Calculated properties

uranium oxide selenide [P4/nmm, no. 129], neutral U vacancy, calculated in a cell of 24 atoms by r²SCAN (remark: doubtful) => average DOS within approximately ±0.4 eV of the Fermi level 0.686 states/eV per atom, spin polarization near the Fermi level 93.66 %
epsilon-titanium(II) oxide, substitutional Pt impurity at the Ti site (6-fold site), substituted fraction x = 1/18 by HSE => average DOS within approximately ±0.4 eV of the Fermi level 0.152 states/eV per atom
Mg$_3$TiRh$_4$ [P4/mmm, no. 123], neutral Ti-on-Mg antisite (site 2 of 3), calculated in a cell of 32 atoms by TM => average DOS within approximately ±0.4 eV of the Fermi level 0.357 states/eV per atom
ordered SrPd$_2$Ga$_{1.5}$Al$_{0.5}$ [P$\bar{4}$m2, no. 115] by rev-vdW-DF2 => average DOS within approximately ±0.4 eV of the Fermi level 0.532 states/eV per atom
Ir$_2$Al$_8$Ge [C2/m, no. 12], substitutional Sn impurity at the Al site (15-fold site), with 12.5% tin by WC => average DOS within approximately ±0.4 eV of the Fermi level 0.217 states/eV per atom
La$_2$Ni$_4$AgP$_3$ [P$\bar{4}$m2, no. 115], neutral La-on-Ni antisite (site 1 of 3), calculated in a cell of 30 atoms by HSEsol => average DOS within approximately ±0.4 eV of the Fermi level 0.290 states/eV per atom
ZrAu$_3$ [Pmmn, no. 59] by optB88-vdW => average DOS within approximately ±0.4 eV of the Fermi level 0.462 states/eV per atom
WTi$_2$C$_2$Si [P3m1, no. 156], neutral Si-on-W antisite (3-fold site), calculated in a cell of 48 atoms by r²SCAN => average DOS within approximately ±0.4 eV of the Fermi level 0.348 states/eV per atom
silicon(II) sulfide [Cmc2$_1$, no. 36] by PBEsol+D3(BJ) => average DOS within approximately ±0.4 eV of the Fermi level 0.052 states/eV per atom
Cr23C6 [Fm-3m], Li substituting for Cr (12-fold site), 1 in 23 by HSE03 => average DOS within approximately ±0.4 eV of the Fermi level 0.461 states/eV per atom
CaAuBi [Cmc2$_1$, no. 36], neutral Ca vacancy, calculated in a cell of 24 atoms by SG4 (remark: doubtful: the average over energy may be far from the value at the Fermi level itself, and can even change the other way) => average DOS within approximately ±0.4 eV of the Fermi level 0.249 states/eV per atom
CaIn$_2$Bi [P4/mmm, no. 123], neutral In-on-Bi antisite, calculated in a cell of 32 atoms by r²SCAN+SOC => average DOS within approximately ±0.4 eV of the Fermi level 0.440 states/eV per atom
Re3P4 [P-1], neutral P vacancy (next to 5 Re), 35-atom cell by r²SCAN+SOC => average DOS within approximately ±0.4 eV of the Fermi level 0.412 states/eV per atom
Al4Ti3C6 [R-3m], neutral Ti vacancy (site 1 of 2), 52-atom cell by r²SCAN+rVV10 => average DOS within approximately ±0.4 eV of the Fermi level 0.233 states/eV per atom
ScGeTe4 [Cmc21] by rev-vdW-DF2 => average DOS within approximately ±0.4 eV of the Fermi level 0.445 states/eV per atom
RuPtNiAl$_3$ [P4mm, no. 99], substitutional Pb impurity at the Pt site, substituted fraction x = 1/4 by r²SCAN+SOC => average DOS within approximately ±0.4 eV of the Fermi level 0.354 states/eV per atom
Zr$_2$TaC$_2$N [P3m1, no. 156], substitutional B impurity at the C site (next to 3 Ta and 3 Zr), substituted fraction x = 1/8 by optB88-vdW => average DOS within approximately ±0.4 eV of the Fermi level 0.266 states/eV per atom
Hf$_2$WTiO$_8$ [Pm, no. 6] by vdW-DF-C09 => average DOS within approximately ±0.4 eV of the Fermi level 0.399 states/eV per atom, largest single-site spin moment (m$_{max}$) 0.001 μ_B
Sr$_3$Au$_9$Ag$_2$ [C2/m, no. 12], substitutional Ga impurity at the Au site (8-fold site), substituted fraction x = 1/18 by r²SCAN+rVV10 => average DOS within approximately ±0.4 eV of the Fermi level 0.301 states/eV per atom
BaCaMg [I4mm, no. 107], neutral Ca vacancy, calculated in a cell of 27 atoms by GGA-PBEsol => average DOS within approximately ±0.4 eV of the Fermi level 1.154 states/eV per atom
Ta5W2CN6 [P3m1] by LDA => average DOS within approximately ±0.4 eV of the Fermi level 0.310 states/eV per atom
WTi2SiC4 [P3m1], Cr substituting for W, 1 in 4 by optB86b-vdW (remark: doubtful: the average over energy may be far from the value at the Fermi level itself, and can even change the other way) => average DOS within approximately ±0.4 eV of the Fermi level 0.295 states/eV per atom, spin polarization near the Fermi level 4.13 %
In$_3$Al$_5$N$_7$P [P3m1, no. 156] by GGA-PBEsol => average DOS within approximately ±0.4 eV of the Fermi level 0.151 states/eV per atom
Zr$_4$GaSb [P4/mcc, no. 124], substitutional Al impurity at the Ga site, substituted fraction x = 1/4 by HSE => average DOS within approximately ±0.4 eV of the Fermi level 0.502 states/eV per atom
RhCoAl$_2$ [Fm$\bar{3}$m, no. 225], substitutional Ru impurity at the Co site, substituted fraction x = 1/8 by GGA-PBEsol => average DOS within approximately ±0.4 eV of the Fermi level 0.350 states/eV per atom
tantalum heminitride [P$\bar{3}$1m, no. 162], substitutional Cl impurity at the N site (site 2 of 2), substituted fraction x = 1/9 by HISS => average DOS within approximately ±0.4 eV of the Fermi level 0.338 states/eV per atom
MgLaRu [P31m, no. 157], neutral Ru vacancy (next to 6 La and 3 Mg), calculated in a cell of 27 atoms by HISS => average DOS within approximately ±0.4 eV of the Fermi level 0.425 states/eV per atom
Rh$_8$CoNi [P2/m, no. 10] by GGA-PBEsol => average DOS within approximately ±0.4 eV of the Fermi level 1.374 states/eV per atom, spin polarization near the Fermi level -7.77 %, Voigt–Reuss–Hill shear modulus 160.7 GPa, E$_{Hill}$ 404.4 GPa, maximum phonon frequency at Γ (simulation cell) 272.8 cm⁻¹, largest single-site spin moment (m$_{max}$) 1.774 μ_B
Pd$_2$CuSn [P4/mmm, no. 123] by SOGGA => average DOS within approximately ±0.4 eV of the Fermi level 0.481 states/eV per atom
YbCdGe [P31m, no. 157], substitutional Hg impurity at the Cd site, substituted fraction x = 1/9 by r²SCAN (remark: doubtful: two programs disagree under PBEsol) => average DOS within approximately ±0.4 eV of the Fermi level 3.108 states/eV per atom
Ta$_2$RuCN$_2$ [Pm, no. 6] by LAK => average DOS within approximately ±0.4 eV of the Fermi level 0.456 states/eV per atom
VPt$_4$Ni$_3$ [I4/mmm, no. 139], neutral H in an interstitial position, calculated in a cell of 32 atoms by HISS => average DOS within approximately ±0.4 eV of the Fermi level 0.288 states/eV per atom, spin polarization near the Fermi level -12.22 %, largest single-site spin moment (m$_{max}$) 1.559 μ_B